First-principles data

## La2Ni3MnGe4 (space group P-4m2)
DFT (r2SCAN) results
DOS near EF (about ±0.2 eV): 0.554 states/eV per atom
isotropic shear modulus μ (Hill approximation): 54.76 GPa
E_VRH: 140.5 GPa
elastic stiffness c11: 184.7 GPa
elastic stiffness c12: 53.98 GPa
elastic stiffness c13: 83.78 GPa

## ScSnCl5 (space group Immm)
DFT (r2SCAN) results
atomic volume: 30 Å3/atom

## Y2Rh5P2 (space group P4/mmm)
DFT (LDA) results
remark: doubtful: it includes the strain energy of another functional's geometry
enthalpy of formation: -1.0 eV atom⁻¹

## MgCoZn4O6 (space group P3)
SevenNet-l3i5 (machine-learned potential) results
B0: 118 GPa

## CsAuSe2 (space group P4/mbm), at 2 GPa
hybrid DFT (HSE06) results
atomic volume: 31 Å3/atom

## Ta2CoCu (space group I4/mmm)
PET-OMat-S (machine-learned potential) results
atomic volume: 15 Å3/atom

## ordered In0.5Ga0.5S0.5Se0.5 (space group Pmn21), +2% biaxial strain parallel to (001)
DFT (LDA) results
remark: doubtful: it relaxed to a cell whose proportions differ from the given one's by over 8%
hole effective mass mh* harmonically averaged over directions: 0.510 m0
strain energy: 3.856 meV atom⁻¹
mean in-plane stress (negative in compression): 1.339 GPa

## Ta3Zr2Fe2 (space group C2/m)
hybrid DFT (HSE06) results
atomic volume: 17 Å3/atom

## ordered Hf0.5Ti0.5S0.5Se1.5 (space group Pm), +3% [010]/[100] shear strain
r2SCAN+D3(BJ) results
average nearest-neighbor distance: 2.518 Å
shortest Se nearest-neighbour distance: 2.562 Å
distance from selenium to the furthest atom in its first coordination sphere: 2.651 Å

## Nb3MnFe2 (space group P4/mmm)
DFT-PBEsol results
enthalpy of formation: -0.1 eV atom⁻¹

## KHBr2 (space group I4/mcm)
rSCAN results
computed lowest direct band-gap energy E_dir: 5.184 eV

## Gd2CuPtAl8Ge4 (space group C2/m)
hybrid DFT (HSE06) results
net magnetization: 0.9 μB/atom